Calculated properties

Compound & Symmetry & System & Theory & Result \\
\hline
YTaO4 (yttrium tantalum oxide) & P21/c, no. 14 & (001) surface, 3.8 Å thick layer & DFT (PBE) & surface energy σ 0.78 J/m² \\
Ga7As3PSb3 & P1, no. 1 & - & DFT (PBE) & calculated HOMO-LUMO energy gap ΔEHL 0.051 eV \\